rhombohedral magnesium metaborate (MgB2O4) in R-3 by HSE06 -> calculated minimum direct band gap 7.98 eV
cubic Cs2In2O3 (cesium indium oxide) in P213 by r²SCAN+rVV10 -> formation energy from the elements -1.54 eV per atom
hexagonal Sc5Ge3 (scandium germanide) in P63/mcm, (10-12) facet by r2SCAN -> electron work function 3.72 eV
orthorhombic AsInS in Pnma by r²SCAN+rVV10 -> formation energy from the elements -0.45 eV per atom
rhombohedral Ga7N6 (gallium nitride) in R3m by r²SCAN, for the best-conducting or the mean polarisation -> first plasmon energy E_p (best-conducting or mean polarisation) 1.63 eV
trigonal BaCa2Cd6P6 (barium calcium cadmium phosphide) in P-31m by HSE06 -> calculated bandgap 1.47 eV
tetragonal Ga2HgSb4Si in I-42m by r²SCAN+rVV10 -> formation energy from the elements -0.04 eV per atom
rhombohedral NaAg3In4S8 (sodium silver indium sulfide) in R-3m, (02-21) facet by r2SCAN (remark: perhaps lowered by a distortion) -> γ_surf 0.48 J/m2